Calculated properties

Tl4Cu5Sc9S18 (P31m), (10-10) surface | r2SCAN+rVV10 | surface energy: 0.83 J/m²
CaLaAlTiO6 (Pc), (111) surface | DFT (r2SCAN) | surface energy: 1.41 J/m²
rhombohedral bismuth (R-3m, no. 166), (02-21)-oriented surface | r2SCAN+rVV10 | surface energy: 0.43 J/m² [lab value: Bi (phase not stated): mean surface energy 0.55 J/m² (523 K)]
Te7O6F30 (P-1), (01-1) surface | r2SCAN+rVV10 | surface energy: 0.14 J/m²